Computed values

- gas-phase dissociative electron attachment e⁻ + SnH3(OMe) → SnH2(OMe)⁻ + H: ωB97M-V//ωB97X-D3(BJ) (remark: not checked against measurements) thermodynamic energy threshold E_thr at 0 K 0.94 eV
- SiOCN glass (H atomic fraction 11%, model stoichiometry Si40O40N18C10H14), reaction Si-N + H2O → Si-OH + H-N of one molecule with one Si-N bond, at one 1.68 Å bond picked for a low transition state, with the attacked Si bonded to 3 O and 1 N, and the leaving N to 1 H and 2 Si at angles of 118° and 125° to the bond: rev-vdW-DF2 on r²SCAN+rVV10 geometries (remark: not checked against measurements; the glass is a bond-switching model) energy of the unreacted molecule adjacent to the bond vs. the isolated molecule and guest-free glass -0.58 eV
- amorphous HfO2, reaction Hf-O + HF → Hf-F + H-O of one molecule with one Hf-O bond, lowest found in a search over such bonds: r²SCAN on r²SCAN+rVV10 geometries (remark: the same calculation in r2SCAN+rVV10 missed its lab check on reaction energies; a learned potential made the glass; the search is unsure in glasses with a metal; the attacked bond doesn't fully break) energy change on reaction, starting from the free gas and the gas-free glass (negative when favoured) -1.51 eV
- amorphous In-Ga-Zn oxide (In:Ga:Zn = 1:3:2), Ga atom (neighbours O at 1.78, 1.82, 1.86 and 1.88 Å; nearest metal Ga at 3.07 Å; 2.3 Å from the defect) at interstitial H (charge +1; as a hydroxyl; nearest metals Ga at 2.3 Å, Zn at 2.4 Å, Zn at 2.7 Å, Zn at 2.7 Å and Ga at 3.2 Å): HSE06 ΔSCF on r²SCAN geometries (remark: not checked against measurements; a learned potential made the glass; without the cell's charged background, about 0.2 eV higher per unit of positive charge) EB(Ga 2p) − ⟨EB(Ga 2p, defect-free film)⟩ 0.40 eV
- Si substituting for Al at the coincidence interface of Al-terminated θ-CuAl2(001) with TiN(001), most stable site, one solute atom per 0.72 nm², matched at 1:4 surface cells, rotated by 0°, TiN strained by 0.3% and 0.3%: r2SCAN meta-GGA (remark: an idealized interface, with no sites tried inside the TiN) distance between the silicon solute and its closest copper neighbor 2.46 angstrom, distance between the silicon solute and its closest aluminum neighbor 2.55 angstrom, distance between the silicon solute and its closest titanium neighbor 2.80 angstrom, distance between the silicon solute and its closest nitrogen neighbor 3.00 angstrom, atomic volume of the Si solute (Voronoi) 15.7 Å³
- lone rhodium atom adsorbed on the (100) plane of its own fcc crystal (Rh), ideal cut: RPBE + transition-state theory with r²SCAN vibrations (remark: the same calculation in r2SCAN missed its lab check) log10 of the defect diffusion coefficient in cm²/s at 300 °C -10.4, log₁₀(δD_s / cm³ s⁻¹) at 100 °C -30.6, log₁₀(δD_s / cm³ s⁻¹) at 300 °C -23.4, log₁₀(δD_s / cm³ s⁻¹) at 400 °C -21.4
- zinc-blende AlP (F-43m), Sb on Al's site, in the growth that favours it most, with chemical potentials relative to the elements of 0 eV for Sb and -1.49 eV for Al: r²SCAN with HSE06 band edges (remark: not checked against measurements) formation energy (charge +2, Fermi level at VBM) -0.88 eV, formation energy (charge +1, Fermi level at VBM) 0.33 eV, formation energy (charge 0, Fermi level at VBM) 2.06 eV, formation energy (charge -1, Fermi level at VBM) 4.55 eV, formation energy (charge -2, Fermi level at VBM) 7.48 eV, formation energy with the Fermi level at midgap 1.40 eV
- low-density amorphous InGaZnO4 (4.75 g/cm³), O atom (bonded to 1 In and 2 Zn; 3.23 Å from the defect) at interstitial H (charge -1; as H on metal; nearest metals In at 1.7 Å, In at 3.0 Å, Ga at 3.2 Å, In at 3.3 Å and Zn at 3.6 Å): r2SCAN meta-GGA (remark: such values missed their lab check; a learned potential made the glass; usually not the lowest form at this charge) ¹⁷O C_Q 5.47 MHz, EFG asymmetry parameter η 0.36
- the gas-phase reaction LaCl3(NMe3) → LaCl3 + NMe3: a collision-limit estimate on CCSD(T)//PBE0-D3(BJ) (remark: not checked against measurements) log10(k∞,max/s⁻¹) at 200 °C 2.4, log10(k∞,max/s⁻¹) at 300 °C 5.2, log10(k∞,max/s⁻¹) at 400 °C 7.3
- thermal-mode ALD of RuAl, step 1 Ru3(CO)12, step 2 Al(CH3)2Cl, step 3 H2, on the Al-terminated RuAl(100) growth surface, doses: 10 Pa for 2 s then 100 Pa for 10 s then 100 Pa for 10 s, with 5 s purges: a mean-field microkinetic model on optB88-vdW//rev-vdW-DF2 (worse than guessing on published processes) (remark: this model missed its lab check; growth from the precursor alone may be false; the model has no sink for the precursor's carbon, so any that stays limits growth; self-limited growth, off the film's composition, with solid C favoured) net growth per cycle of aluminum at a deposition temperature of 400 °C 0.69 atoms/nm², net growth per cycle of ruthenium at a deposition temperature of 400 °C 0.34 atoms/nm²
- Hf2Ni3Si4 (Cmce, #64), r2SCAN structure, axes a < c < b: r2SCAN meta-GGA areal ballistic conductance for transport normal to the (111) plane 0.420 ×10¹⁵ S/m²
- Zr(OtBu)4 adsorbed on hydroxylated α-Al2O3(0001), with 15.3 bridging OH per nm², coverage 0.73 per nm², intact: r²SCAN+rVV10 shortest nonbonded H···H distance between adsorbate and surface 2.09 angstrom, largest Δr(Zr–O) upon adsorption 0.015 angstrom
- amorphous indium gallium oxide with an atomic In:Ga ratio of 3:1, Ga atom (bonded to 4 O at 1.82 to 1.93 Å), defect-free, quenched sample 3: HSE06 on r²SCAN geometries (remark: such values missed their lab check; a learned potential made the glass; the sign means little, as η is near 1) C_Q (e²qQ/h) of ⁷¹Ga 17.8 MHz
- gas-phase reaction Hf(iBu)4 → Hf(iBu)3 + iBu: ωB97M-V//PBE0-D3(BJ) (remark: not checked against measurements) bond dissociation enthalpy at 298 K 334.7 kJ mol⁻¹, Gibbs free energy of reaction at 298 K and 1 bar 273 kJ mol⁻¹, Gibbs free energy of reaction at 500 K and 1 bar 229 kJ mol⁻¹, Gibbs free energy of reaction at 700 K and 1 bar 185 kJ mol⁻¹
- substitutional fluorine impurity (F_O) in amorphous In-Ga-Zn-O of composition In:Ga:Zn = 1:4:1, at an O site originally bonded to Ga at 1.82 Å, Ga at 1.83 Å, Zn at 2.02 Å, Fermi level at the conduction band minimum, against ½F2 and ½O2: HISS (remark: a learned potential made the glass; not checked against measurements; one site in one model; the ion has left its site, so it's more like an interstitial near a neutral vacancy) energy of formation for charge state -1 0.39 eV
- gaseous La(iPr-amd)3, iPr-amd: N,N'-diisopropylacetamidinato: PBE0-D3(BJ) permanent dipole moment 1.03 D, ε_HOMO -5.43 eV, computed E_LUMO − E_HOMO 5.13 eV, ZPE 1917.7 kJ mol⁻¹, standard absolute molar entropy, 298 K 1006 J/(mol K), harmonic frequency of the strongest IR band 1568 cm⁻¹
- EtSH adsorbed on GaN(0001), with OH on three in four of the top Ga atoms and H2O on the rest, coverage 0.95 per nm², intact: ωB97M-V//r²SCAN+rVV10 (remark: not checked against measurements; the slab has an unscreened polarization field; the surface is metastable, as it has a lower form) E_ads (negative for stable adsorption) -0.47 eV
- ClF3(ads) on surface-fluorinated monoclinic-phase ZrO2(-111) with 18.0 F per 100 Å², coverage 0.75 per nm², intact: ωB97M-V//r²SCAN+rVV10 (remark: not checked against measurements; partly dissociated, with a bond stretched by over 18%; the surface is metastable, as it has a lower form; a bond of the surface opens) E_ads (negative for stable adsorption) -0.93 eV
- gas-phase reaction e + CHFCl2 → CFCl2 + H⁺ + 2e: CCSD(T)//ωB97X-D3(BJ) thermodynamic energy threshold E_thr at 0 K 17.75 eV
- cyclo[CCHCHCHCH] adsorbed on Al/Sc-terminated Al3Sc(111) precovered with 13.8 Al per nm², 1.16 nm² cell: rev-vdW-DF2 total net Bader charge summed over the adsorbate atoms -1.51 e, Δφ on adsorption -0.25 eV, largest harmonic frequency of the adsorbed species 3125 cm⁻¹
- Si-I, substitutional H dopant (H_{Si}): r²SCAN with HSE06 band edges (remark: this method missed its lab check) most positive thermodynamically stable charge state 1 e, minimum stable charge state -1 e
- amorphous multicomponent oxide with In, Ga and Zn cations in a mole ratio of 1:3:6, In atom (bonded to 6 O; 3.49 Å from the defect) at interstitial H (charge +1; as a hydroxyl; nearest metals Ga at 2.4 Å, Zn at 2.4 Å, Ga at 2.6 Å, In at 2.9 Å and Ga at 3.1 Å): r2SCAN meta-GGA (remark: not checked against measurements; a learned potential made the glass; without the cell's charged background, about 0.2 eV higher per unit of positive charge; with the core hole its sign may differ) initial-state contribution to the In 1s binding energy shift from the average over In atoms in the defect-free film 0.06 eV, initial-state ΔBE(In 1s) vs. the same atom without the defect 0.08 eV
- Ir (Fm-3m, #225), free-standing (111) nanofilm (thickness 0.67 nm), 3 atomic layers, with 7.8 F atoms/nm² adsorbed in an ordered layer on the top face: RPBE on rescaled r²SCAN geometries (remark: this method missed its lab check on elements' work functions) average work function of the top and bottom surfaces 6.17 eV
- amorphous Si40C44H60 (SiC:H, [H] = 42 at.%), one CH4 molecule: transition-state theory on PBE0-D3(BJ) on r²SCAN+rVV10 geometries (remark: not checked against measurements; the glass is a bond-switching model; uncertain by an order of magnitude or more; a real film may be far more permeable; in some cells a lower path may be missing) log₁₀[P/(mol m⁻¹ s⁻¹ Pa⁻¹)] for the dilute gas at 25 °C, 5-cell median -56.4, log₁₀[P/(mol m⁻¹ s⁻¹ Pa⁻¹)] for the dilute gas at 200 °C, 5-cell median -41.3, log₁₀[P/(mol m⁻¹ s⁻¹ Pa⁻¹)] for the dilute gas at 400 °C, 5-cell median -33.5